Simulation summary

[PET-OMAD-S (machine-learned potential)] monoclinic Lu2ScZrP4 (P2/m): min. optical phonon freq. at Γ (imag. as negative) = 80.19 cm-1
[HSE06] monoclinic TlNbO4 (P2/c): calculated direct band gap = 3.789 eV
[DD-RSH-CAM] tetragonal Ag2CdGeS4 (I-4), ε_biax = +2.25% in the (001) plane, all other strains zero: calculated band gap = 2.40 eV; vs experimental value: unstrained Ag2CdGeS4 (orthorhombic): band gap = 2.32 eV
[PBEsol] Cs2Li3At5 (C2/m): shear sound speed (polycrystalline) = 0.976 km/s, elastic-constant Debye temperature TD = 94.70 K
[HISS] monoclinic BiSb3STe5 (Pm): calculated band gap = 0.65 eV
[PBEsol] Sc3Cu2Al (P4/mmm) (remark: without LO-TO splitting): highest optical phonon frequency at Γ = 291 cm-1
[WC] hexagonal HfPtAl (P63/mmc), lattice parameters set to TiPtAl values: density of states within about 0.2 eV of the Fermi energy = 0.474 states/eV per atom
[optB86b-vdW] monoclinic PbHg2TeSSe (P21) (remark: doubtful: it includes the strain energy of another functional's geometry): ΔHf = -0.17 eV atom⁻¹
[r2SCAN+D3(BJ)] triclinic AsPO2F6 (P-1): maximum first-shell bond length around fluorine = 1.731 Å
[HSE06] Rb2NaInCl6 (Fm-3m): calculated band gap = 4.61 eV
[r²SCAN] rhombohedral BiAlO3 (R3c): relative permittivity εr (electronic contribution, averaged over directions) = 5.427, static refractive index n(0) averaged over directions = 2.330, ne − no = -0.062
[HSE06+BSE] trigonal Ba2CN2F2 (P-3m1): lowest direct exciton binding energy = 1.296 eV, index of refraction n at a wavelength of 589 nm accounting for electron-hole attraction = 1.726